Computed values

crystal & case & theory & remark & Arrhenius activation energy of desorption of the gaseous product (250 °C) [eV] & log10 of the rate constant of desorption of the gaseous product in s⁻¹ (250 °C) \\
\hline
methylated a-SiO$_2$ slab modeling SiOCH, bearing 2.8 Si-CH$_3$ groups and 1.4 OH groups per nm² & reaction OH* + PhCOOH → C7H5O2* + H2O (PhCOOH = benzoic acid), surface cell area 1.45 nm², p = 10 Pa & transition-state theory on ωB97M-V//r²SCAN+rVV10 & not checked against measurements; one patch of a glass that a learned potential made; the slab may have a lower form & 0.35 & 11.2 \\